Simulation summary

magnesium metasilicate (C2/m, no. 12) by TPSS → average electron effective mass 0.42 m0
3R-MoSSe, two-dimensional structure, 2 monolayers by DFT-LDA → average electron effective mass 0.53 m0
BaSrZrTiO6 (Pmmm) by DFT (PBEsol) → average electron effective mass 0.59 m0
C2GeO8Si (P1, no. 1) by DFT (PBE) (remark: doubtful) → average electron effective mass 1.02 m0
ZrNBr (R-3m), sheet, 1 layer by DFT-LDA → average electron effective mass 0.59 m0
Ge2N4O2SiTi (P1, no. 1) by DFT (PBEsol) (remark: doubtful) → average electron effective mass 1.50 m0
MoTe4W (Pmma, no. 51) by r2SCAN meta-GGA (remark: doubtful) → average electron effective mass 0.48 m0
CdSnSi2O7 (C2) by mBJ → average electron effective mass 0.46 m0
CoIrCl6 (C2) by DFT-LDA → average electron effective mass 2.25 m0
HfO9Pb3TiZr (Pm, no. 6) by optB86b-vdW (remark: doubtful) → average electron effective mass 2.31 m0
Ga3SSb3Se6Te2, two-dimensional structure by DFT (PBE) (remark: doubtful: the gap is so narrow that the bands may be inverted) → average electron effective mass 0.30 m0
rhombohedral molybdenum disulfide by non-SCC DFTB+LJ (tight binding) → average electron effective mass 0.90 m0 [expt.: MoS2 (P63/mmc): electron mass 0.85 m_e (approximate, electron-doped surface layer, density of order 1e13 cm-2, ARPES)]
GeSiO3 (R-3) by GLLB-SC → average electron effective mass 1.03 m0
silicon arsenide, two-dimensional structure by r2SCAN meta-GGA → average electron effective mass 0.24 m0
Cl6CsRbTl2 (F-43m, no. 216) by r2SCAN meta-GGA → average electron effective mass 0.31 m0
As2Cl2SSe (P2_1/m, no. 11) by PBE+D3(BJ) (remark: doubtful) → average electron effective mass 0.42 m0